At the r²SCAN+rVV10 level, the 119Sn Mössbauer spectrum of Pb₂MgSnS₅ [Cmc2₁, orthorhombic] shows an isomeric shift of Sn referred to CaSnO₃ or SnO₂ of 1.37 mm/s, a quadrupolar splitting for Sn of 0.85 mm/s, a V_zz(Sn) of -10.1 ×10²¹ V/m² and a (V_xx − V_yy)/V_zz at the Sn site of 0.25.
At the r2SCAN level, the 119Sn Mössbauer spectrum of LaMg₂Sn₂ [P4/mmm, tetragonal] shows an isomeric shift of Sn referred to CaSnO₃ or SnO₂ of 1.95 mm/s, a quadrupolar splitting for Sn of -1.10 mm/s, a V_zz(Sn) of 13.2 ×10²¹ V/m² and a (V_xx − V_yy)/V_zz at the Sn site of 0.00.
According to r²SCAN+rVV10, the 119Sn Mössbauer spectrum of AgSnTe₂ [R3̄m, rhombohedral] has an isomeric shift of Sn referred to CaSnO₃ or SnO₂ of 2.77 mm/s, a quadrupolar splitting for Sn of -0.01 mm/s, a V_zz(Sn) of 0.141 ×10²¹ V/m² and a (V_xx − V_yy)/V_zz at the Sn site of 0.00.
According to r2SCAN, the 119Sn Mössbauer spectrum of Y₂ZnSn [P2₁/m, monoclinic] has an isomeric shift of Sn referred to CaSnO₃ or SnO₂ of 1.76 mm/s, a quadrupolar splitting for Sn of -0.28 mm/s, a V_zz(Sn) of 3.04 ×10²¹ V/m² and a (V_xx − V_yy)/V_zz at the Sn site of 0.85.
At the r²SCAN+rVV10 level, the 119Sn Mössbauer spectrum of SnN₂Te₂ [C2/m, monoclinic] shows an isomeric shift of Sn referred to CaSnO₃ or SnO₂ of 1.67 mm/s, a quadrupolar splitting for Sn of 0.03 mm/s, a V_zz(Sn) of -0.33 ×10²¹ V/m² and a (V_xx − V_yy)/V_zz at the Sn site of 0.38.
At the r2SCAN level, the 119Sn Mössbauer spectrum of ScVSn [P4/nmm, tetragonal] shows an isomeric shift of Sn referred to CaSnO₃ or SnO₂ of 1.72 mm/s, a quadrupolar splitting for Sn of 0.00 mm/s, a V_zz(Sn) of 0.018 ×10²¹ V/m² and a (V_xx − V_yy)/V_zz at the Sn site of 0.00.
At the r2SCAN level, the 119Sn Mössbauer spectrum of HfSnSi2O7 [C2] shows an isomeric shift of Sn referred to CaSnO₃ or SnO₂ of 4.27 mm/s, a quadrupolar splitting for Sn of -1.29 mm/s, a V_zz(Sn) of 14.9 ×10²¹ V/m² and a (V_xx − V_yy)/V_zz at the Sn site of 0.53.
At the r2SCAN level, the 119Sn Mössbauer spectrum of Mg₃Rh₄Sn [R3̄m, rhombohedral] shows an isomeric shift of Sn referred to CaSnO₃ or SnO₂ of 1.28 mm/s, a quadrupolar splitting for Sn of 0.10 mm/s, a V_zz(Sn) of -1.17 ×10²¹ V/m² and a (V_xx − V_yy)/V_zz at the Sn site of 0.00.
At the r2SCAN level, the 119Sn Mössbauer spectrum of Ni₂ScSnO₆ [R3, rhombohedral] shows an isomeric shift of Sn referred to CaSnO₃ or SnO₂ of 0.25 mm/s, a quadrupolar splitting for Sn of -0.33 mm/s, a V_zz(Sn) of 3.97 ×10²¹ V/m² and a (V_xx − V_yy)/V_zz at the Sn site of 0.00.
According to r²SCAN+rVV10, the 119Sn Mössbauer spectrum of CsLaSnBr₆ [P312, trigonal] has an isomeric shift of Sn referred to CaSnO₃ or SnO₂ of 4.23 mm/s, a quadrupolar splitting for Sn of 0.05 mm/s, a V_zz(Sn) of -0.65 ×10²¹ V/m² and a (V_xx − V_yy)/V_zz at the Sn site of 0.00.
At the r2SCAN level, the 119Sn Mössbauer spectrum of Y₂SnC [R3̄m, rhombohedral] shows an isomeric shift of Sn referred to CaSnO₃ or SnO₂ of 2.27 mm/s, a quadrupolar splitting for Sn of 3.37 mm/s, a V_zz(Sn) of -40.6 ×10²¹ V/m² and a (V_xx − V_yy)/V_zz at the Sn site of 0.00.
At the r2SCAN level, the 119Sn Mössbauer spectrum of Mg₂Au₄ZnSn [R3̄m, rhombohedral] shows an isomeric shift of Sn referred to CaSnO₃ or SnO₂ of 2.15 mm/s, a quadrupolar splitting for Sn of -0.43 mm/s, a V_zz(Sn) of 5.20 ×10²¹ V/m² and a (V_xx − V_yy)/V_zz at the Sn site of 0.00.
According to r²SCAN+rVV10, the 119Sn Mössbauer spectrum of CsSn₂Br₅ [I4/mcm, tetragonal] has an isomeric shift of Sn referred to CaSnO₃ or SnO₂ of 3.94 mm/s, a quadrupolar splitting for Sn of -1.18 mm/s, a V_zz(Sn) of 13.3 ×10²¹ V/m² and a (V_xx − V_yy)/V_zz at the Sn site of 0.66.
At the r2SCAN level, the 119Sn Mössbauer spectrum of Ti₃Ir₂Sn₃ [P6̄2m, hexagonal] shows an isomeric shift of Sn referred to CaSnO₃ or SnO₂ of 1.74 mm/s, a quadrupolar splitting for Sn of 1.05 mm/s, a V_zz(Sn) of -12.6 ×10²¹ V/m² and a (V_xx − V_yy)/V_zz at the Sn site of 0.12.
According to r2SCAN, the 119Sn Mössbauer spectrum of RaSnTeO₆ [P312, trigonal] has an isomeric shift of Sn referred to CaSnO₃ or SnO₂ of 0.16 mm/s, a quadrupolar splitting for Sn of -0.40 mm/s, a V_zz(Sn) of 4.87 ×10²¹ V/m² and a (V_xx − V_yy)/V_zz at the Sn site of 0.00.
According to r²SCAN+rVV10, the 119Sn Mössbauer spectrum of TlScSnCl₆ [P312, trigonal] has an isomeric shift of Sn referred to CaSnO₃ or SnO₂ of 4.34 mm/s, a quadrupolar splitting for Sn of -0.19 mm/s, a V_zz(Sn) of 2.30 ×10²¹ V/m² and a (V_xx − V_yy)/V_zz at the Sn site of 0.00.
At the r²SCAN+rVV10 level, the 119Sn Mössbauer spectrum of Ba₂SrSn₂Sb₄ [C2/m, monoclinic] shows an isomeric shift of Sn referred to CaSnO₃ or SnO₂ of 2.71 mm/s, a quadrupolar splitting for Sn of 0.98 mm/s, a V_zz(Sn) of -11.4 ×10²¹ V/m² and a (V_xx − V_yy)/V_zz at the Sn site of 0.51.
At the r2SCAN level, the 119Sn Mössbauer spectrum of Ag₂PdSn [F4̄3m, cubic] shows an isomeric shift of Sn referred to CaSnO₃ or SnO₂ of 1.76 mm/s and a quadrupolar splitting for Sn of 0.00 mm/s.
At the r2SCAN level, the 119Sn Mössbauer spectrum of CaYAuSn [F-43m] shows an isomeric shift of Sn referred to CaSnO₃ or SnO₂ of 1.99 mm/s and a quadrupolar splitting for Sn of 0.00 mm/s.
According to r2SCAN, the 119Sn Mössbauer spectrum of Ti₂Ni₂Sn [Cmmm, orthorhombic] has an isomeric shift of Sn referred to CaSnO₃ or SnO₂ of 1.69 mm/s, a quadrupolar splitting for Sn of 1.53 mm/s, a V_zz(Sn) of -17.3 ×10²¹ V/m² and a (V_xx − V_yy)/V_zz at the Sn site of 0.63.
At the r²SCAN+rVV10 level, the 119Sn Mössbauer spectrum of RbHgSnTe₃ [Cmcm, orthorhombic] shows an isomeric shift of Sn referred to CaSnO₃ or SnO₂ of 2.77 mm/s, a quadrupolar splitting for Sn of -0.35 mm/s, a V_zz(Sn) of 4.24 ×10²¹ V/m² and a (V_xx − V_yy)/V_zz at the Sn site of 0.11.
At the r²SCAN+rVV10 level, the 119Sn Mössbauer spectrum of BaSnTe₂ [P2₁/c, monoclinic] shows an isomeric shift of Sn referred to CaSnO₃ or SnO₂ of 3.03 mm/s, a quadrupolar splitting for Sn of 1.06 mm/s, a V_zz(Sn) of -12.1 ×10²¹ V/m² and a (V_xx − V_yy)/V_zz at the Sn site of 0.61.
At the r²SCAN+rVV10 level, the 119Sn Mössbauer spectrum of KNa₄SnSb₃ [P2₁/c, monoclinic] shows an isomeric shift of Sn referred to CaSnO₃ or SnO₂ of 1.88 mm/s, a quadrupolar splitting for Sn of 0.50 mm/s, a V_zz(Sn) of -5.43 ×10²¹ V/m² and a (V_xx − V_yy)/V_zz at the Sn site of 0.87.
At the r²SCAN+rVV10 level, the 119Sn Mössbauer spectrum of CaSn₂P₂ [P6₃/mmc, hexagonal] shows an isomeric shift of Sn referred to CaSnO₃ or SnO₂ of 2.93 mm/s, a quadrupolar splitting for Sn of 0.99 mm/s, a V_zz(Sn) of -11.9 ×10²¹ V/m² and a (V_xx − V_yy)/V_zz at the Sn site of 0.00.
According to r²SCAN+rVV10, the 119Sn Mössbauer spectrum of Cs₂NaSnSb₂ [Ibam, orthorhombic] has an isomeric shift of Sn referred to CaSnO₃ or SnO₂ of 2.68 mm/s, a quadrupolar splitting for Sn of 0.02 mm/s, a V_zz(Sn) of -0.26 ×10²¹ V/m² and a (V_xx − V_yy)/V_zz at the Sn site of 0.21.
According to r²SCAN+rVV10, the 119Sn Mössbauer spectrum of SnTaTe₂ [P6₃/mmc, hexagonal] has an isomeric shift of Sn referred to CaSnO₃ or SnO₂ of 3.16 mm/s, a quadrupolar splitting for Sn of -0.87 mm/s, a V_zz(Sn) of 10.5 ×10²¹ V/m² and a (V_xx − V_yy)/V_zz at the Sn site of 0.00.
According to r²SCAN+rVV10, the 119Sn Mössbauer spectrum of RbSnCl₃ [Pnma, orthorhombic] has an isomeric shift of Sn referred to CaSnO₃ or SnO₂ of 3.87 mm/s, a quadrupolar splitting for Sn of 1.33 mm/s, a V_zz(Sn) of -15.8 ×10²¹ V/m² and a (V_xx − V_yy)/V_zz at the Sn site of 0.26.
At the r²SCAN+rVV10 level, the 119Sn Mössbauer spectrum of BaAu₂SnSe₄ [C222₁, orthorhombic] shows an isomeric shift of Sn referred to CaSnO₃ or SnO₂ of 1.79 mm/s, a quadrupolar splitting for Sn of -0.11 mm/s, a V_zz(Sn) of 1.21 ×10²¹ V/m² and a (V_xx − V_yy)/V_zz at the Sn site of 0.96.
According to r2SCAN, the 119Sn Mössbauer spectrum of BaRuSn4 [I4/mcm] has an isomeric shift of Sn referred to CaSnO₃ or SnO₂ of 2.23 mm/s, a quadrupolar splitting for Sn of -1.36 mm/s, a V_zz(Sn) of 16.0 ×10²¹ V/m² and a (V_xx − V_yy)/V_zz at the Sn site of 0.38.
According to r²SCAN+rVV10, the 119Sn Mössbauer spectrum of LaSnBr₅ [P2₁/m, monoclinic] has an isomeric shift of Sn referred to CaSnO₃ or SnO₂ of 4.12 mm/s, a quadrupolar splitting for Sn of 0.47 mm/s, a V_zz(Sn) of -5.43 ×10²¹ V/m² and a (V_xx − V_yy)/V_zz at the Sn site of 0.55.
According to r2SCAN, the 119Sn Mössbauer spectrum of Y₂Co₂Sn [Cmmm, orthorhombic] has an isomeric shift of Sn referred to CaSnO₃ or SnO₂ of 1.89 mm/s, a quadrupolar splitting for Sn of 1.10 mm/s, a V_zz(Sn) of -12.9 ×10²¹ V/m² and a (V_xx − V_yy)/V_zz at the Sn site of 0.38.
According to r2SCAN, the 119Sn Mössbauer spectrum of Mg6AlSn [Amm2] has an isomeric shift of Sn referred to CaSnO₃ or SnO₂ of 2.22 mm/s, a quadrupolar splitting for Sn of -0.32 mm/s, a V_zz(Sn) of 3.44 ×10²¹ V/m² and a (V_xx − V_yy)/V_zz at the Sn site of 0.82.